DFT results

Ni2SiAs (Pmn21), on the lattice of Ni2GaAs
functional: r2SCAN meta-GGA
remark: doubtful
N(E_F): 0.398 states/eV per atom

BiNbSe4 (P-6m2, hexagonal)
functional: PBE+D3(BJ)
atomic volume: 24.0 Å^3/atom

beta1-Cu3Al
functional: r2SCAN meta-GGA
electronic density of states near the Fermi level (within about 0.2 eV): 0.257 states/eV per atom
Fermi velocity averaged over the Fermi surface: 12.21 10⁵ m/s

ordered Mg0.5Zn0.5S0.75Se0.25 (Amm2, orthorhombic), (100) biaxial strain, ε_∥ = +2%, ε_⊥ = 0
functional: DFT (PBE)
hole eff. mass (directional harmonic avg.): 0.507 mₑ
strain energy E_s: 7.179 meV/atom
mean biaxial stress (tension positive): 2.576 GPa

GePH6F, two-dimensional (2D) nanosheet
functional: DFT (PBEsol)
electron effective mass: 0.48 mₑ

ordered GaP0.75As0.25 (P-4m2, tetragonal)
functional: DFT-LDA
atomic volume: 20.2 Å^3/atom

Fe3Co3Mg2C2 (P4mm, tetragonal)
functional: DFT (PBE)
magnetic moment per atom: 0.51 μB/atom

barium hexaboride (Pm-3m, cubic)
functional: PBE+D3(BJ)
lowest ω_opt(Γ) (< 0 if imaginary): 194.9 cm⁻¹

Zr6TiTe2 (P-62m, hexagonal)
functional: DFT (PBEsol)
atomic volume: 21.2 Å^3/atom

Ta2HfN3 (P-6m2, hexagonal)
functional: DFT (PBE)
calculated band gap: 0.00 eV

BaZnAsF (P4/nmm, tetragonal)
functional: PET-MAD-S 1.6+D3(BJ) (machine-learned potential)
Hill shear modulus: 31.28 GPa
polycrystalline Young's modulus (Hill): 78.52 GPa
elastic modulus C11: 111.2 GPa
elastic modulus C12: 21.21 GPa
elastic modulus C13: 38.47 GPa
elastic modulus C33: 67.94 GPa

PtNi3 (C2/m), no spin
functional: DFT (PBE)
unit-cell parameter a: 16.71 Å
unit-cell edge length b: 2.648 Å
cell length c: 4.408 Å
ρ_calc: 12.66 g/cm³
average nearest-neighbor distance: 2.544 Å